We ran PBEsol on monoclinic Ag4TaVP2O12 in #8 and found that its mean bond length at the V site for 2-fold coordination is 1.686 Å and its mean bond length at the Ta site for 2-fold coordination is 1.840 Å.